Calculated properties

Within HSEsol, Fe substituting for Pt (site 2 of 4) in PtSeTe (P3m1) (6.25% Fe) is found to have a net spin moment of the cell of 0.009 μB and a largest spin moment on one atom of 0.017 μB.